Simulation summary

crystal  symmetry  case  functional  density of states within about 0.4 eV of the Fermi level [states/eV per atom]
NbSe₂  #194  In-on-Nb substitution (In_Nb) (site 2 of 2), 1 in 12  rev-vdW-DF2  0.610